formula  symmetry  system  functional  remark  anisotropic component (A∥ − A_iso)/2 of the ⁹¹Zr hyperfine tensor [MHz]
monoclinic zirconium dioxide  P21/c, #14  nearest-neighbor V_O–Mg_Zr pair, charge +1, spin 1/2, on the O site with 3 Zr at a mean 2.09 Å, about C1 symmetry, nucleus: Zr with 7 O at 2.05 to 2.31 Å, 2.31 Å from the atom with the most spin  PBEsol on HSE06 geometries  this charge is never the stable one; the isotropic part lacks core polarization  -0.55
HfZrO4  Pc  N on O's site next to Sc on Hf's site, polar orthorhombic phase, Hf and Zr in alternate (001) planes, charge +1, spin 1/2, on the O site with 2 Hf and 1 Zr at a mean 2.11 Å, about C1 symmetry, nucleus: Zr with 6 O at 2.04 to 2.24 Å and 1 N at 2.21 Å, 2.21 Å from the atom with the most spin  DD-PBE0 on HSE06 geometries  the isotropic part lacks core polarization  0.16